First-principles data

Q: What does PBEsol at r2SCAN's lattice give for Nb on Hf's site next to interstitial N in monoclinic HfO2 in P21/c (charge 0, at a 3-fold site of O, C1 symmetry, local vibrational mode: the only one, mainly a stretch of O-N) (remark: its lab check passed, but had no case like this; the structure may be metastable in r2SCAN)?
A: The vibrational frequency in the harmonic approximation is 947 cm⁻¹.